Calculated properties

r²SCAN run on low-density amorphous structure of InGaZnO4 at 5.24 grams per cubic centimetre, Ga atom (bonded to 4 O; 3.08 Å from the defect) at interstitial H (charge -1; as H on metal; nearest metals Zn at 1.6 Å, In at 2.0 Å, Ga at 2.9 Å, Ga at 3.1 Å and In at 3.3 Å) (remark: not checked against measurements; a learned potential made the glass; usually not the lowest form at this charge; without the cell's charged background, about 0.2 eV higher per unit of positive charge; with the core hole its sign may differ) finished: initial-state Ga 1s core-level shift (CLS) from the mean Ga binding energy in the defect-free film = -0.35 eV, initial-state ΔBE(Ga 1s) vs. the same atom without the defect = -0.09 eV